We ran r2SCAN+rVV10 on SiH2I2 on clean Si0.5Ge0.5(100), p(2×2) reconstruction with asymmetric (buckled) dimers (coverage 0.82 per nm², reacted: split into SiH2I (on Ge and Si) and I (on Si), 1 I-Si bond opened) (remark: this method missed its lab check; one random arrangement of the alloy; other products may be lower) and found that its reactive adsorption energy from the gas (negative if exothermic) is -2.73 eV.

We ran rev-vdW-DF2//r2SCAN+rVV10 on HfCp(NMe2)3 adsorbed on bare rutile TiO2(110) (coverage 0.87 per nm², reacted: split into HfC9H17N2 (on O and Ti) and C2H6N (on Ti), 1 Hf-N bond opened) (remark: not checked against measurements; depends on the slab's thickness; other products may be lower) and found that its reactive adsorption energy from the gas (negative if exothermic) is -2.36 eV.

When BCl3 adsorbed on fluorinated wurtzite ZnO(10-10), with 11.9 F per nm² (coverage 0.75 per nm², reacted: split into BCl2 (on O) and Cl (on Zn), 1 B-Cl bond opened) is calculated with rev-vdW-DF2//r2SCAN+rVV10 (remark: not checked against measurements; the surface is metastable, as it has a lower form; other products may be lower), the reactive adsorption energy from the gas (negative if exothermic) is -1.46 eV.

When WCl6/Si(100)-p(2×2), clean surface with buckled dimers (coverage 0.85 per nm², reacted: split into WCl3 (on Si) and 3 × Cl (on Si), 3 W-Cl bonds opened) is calculated with r2SCAN+rVV10 (remark: this method missed its lab check; other products may be lower), the reactive adsorption energy from the gas (negative if exothermic) is -5.58 eV.